DFT results

1. gas-phase reaction SeH(vinyl) → Se + C2H4: transition-state theory on PBE0-D3(BJ) (remark: not checked against measurements; the products need a change of spin) log10 of the HPL rate constant k∞ in s⁻¹ at 200 °C -5.7, log10 of the HPL rate constant k∞ in s⁻¹ at 300 °C -2.4, log10 of the HPL rate constant k∞ in s⁻¹ at 400 °C 0.0
2. the gas-phase reaction InH2(NEt2) → InH3 + EtN=CHMe: transition-state theory on ωB97M(2)//PBE0-D3(BJ) (remark: not checked against measurements) log10 of the HPL rate constant k∞ in s⁻¹ at 200 °C -1.3, log10 of the HPL rate constant k∞ in s⁻¹ at 300 °C 1.3, log10 of the HPL rate constant k∞ in s⁻¹ at 400 °C 3.0
3. gas-phase reaction Sn(OtBu)2 → Sn(OH)(OtBu) + Me2C=CH2: transition-state theory on CCSD(T)//PBE0-D3(BJ) (remark: not checked against measurements) log10 of the HPL rate constant k∞ in s⁻¹ at 200 °C -13.8, log10 of the HPL rate constant k∞ in s⁻¹ at 300 °C -9.0, log10 of the HPL rate constant k∞ in s⁻¹ at 400 °C -5.6
4. gas-phase reaction In(iPr)3 → InH(iPr)2 + propene: transition-state theory on PBE0-D3(BJ) (remark: not checked against measurements) log10 of the HPL rate constant k∞ in s⁻¹ at 200 °C -3.1, log10 of the HPL rate constant k∞ in s⁻¹ at 300 °C -0.4, log10 of the HPL rate constant k∞ in s⁻¹ at 400 °C 1.5
5. the gas-phase reaction Zr(NHEt)(NMe2)3 → Zr(NH2)(NMe2)3 + C2H4: transition-state theory on ωB97M-V//PBE0-D3(BJ) (remark: not checked against measurements) log10 of the HPL rate constant k∞ in s⁻¹ at 200 °C -17.0, log10 of the HPL rate constant k∞ in s⁻¹ at 300 °C -11.7, log10 of the HPL rate constant k∞ in s⁻¹ at 400 °C -8.0
6. gas-phase reaction GaH2(NH2) → GaH + NH3: transition-state theory on ωB97M(2)//PBE0-D3(BJ) (remark: not checked against measurements) log10 of the HPL rate constant k∞ in s⁻¹ at 200 °C -16.2, log10 of the HPL rate constant k∞ in s⁻¹ at 300 °C -11.0, log10 of the HPL rate constant k∞ in s⁻¹ at 400 °C -7.3
7. gas-phase reaction TiCl3(NEt2) → TiCl3(NHEt) + C2H4: transition-state theory on ωB97M(2)//PBE0-D3(BJ) (remark: not checked against measurements) log10 of the HPL rate constant k∞ in s⁻¹ at 200 °C -18.5, log10 of the HPL rate constant k∞ in s⁻¹ at 300 °C -12.8, log10 of the HPL rate constant k∞ in s⁻¹ at 400 °C -8.8
8. gas-phase reaction Ti(NEtMe)4 → Ti(NHMe)(NEtMe)3 + C2H4: transition-state theory on ωB97M(2)//PBE0-D3(BJ) (remark: not checked against measurements) log10 of the HPL rate constant k∞ in s⁻¹ at 200 °C -17.3, log10 of the HPL rate constant k∞ in s⁻¹ at 300 °C -11.9, log10 of the HPL rate constant k∞ in s⁻¹ at 400 °C -8.2
9. gas-phase reaction TaF4(NEtMe) → TaHF4 + MeN=CHMe: transition-state theory on PBE0-D3(BJ) (remark: not checked against measurements; the saddle lies below the separated products) log10 of the HPL rate constant k∞ in s⁻¹ at 200 °C -6.3, log10 of the HPL rate constant k∞ in s⁻¹ at 300 °C -2.9, log10 of the HPL rate constant k∞ in s⁻¹ at 400 °C -0.5
10. the gas-phase reaction Ta(NtBu)(OiPr)3 → Ta(NtBu)(OH)(OiPr)2 + propene: transition-state theory on r2SCAN-D4//PBE0-D3(BJ) (remark: not checked against measurements) log10 of the HPL rate constant k∞ in s⁻¹ at 200 °C -11.5, log10 of the HPL rate constant k∞ in s⁻¹ at 300 °C -7.0, log10 of the HPL rate constant k∞ in s⁻¹ at 400 °C -3.8
11. gas-phase reaction Si(NMe2)3(O2CH) → SiH(NMe2)3 + CO2: transition-state theory on CCSD(T)//PBE0-D3(BJ) (remark: not checked against measurements) log10 of the HPL rate constant k∞ in s⁻¹ at 200 °C -13.0, log10 of the HPL rate constant k∞ in s⁻¹ at 300 °C -8.5, log10 of the HPL rate constant k∞ in s⁻¹ at 400 °C -5.3
12. the gas-phase reaction BiH2(NHMe) → BiH + MeNH2: transition-state theory on ωB97M(2)//PBE0-D3(BJ) (remark: not checked against measurements; the products need a change of spin) log10 of the HPL rate constant k∞ in s⁻¹ at 200 °C -3.3, log10 of the HPL rate constant k∞ in s⁻¹ at 300 °C -0.4, log10 of the HPL rate constant k∞ in s⁻¹ at 400 °C 1.7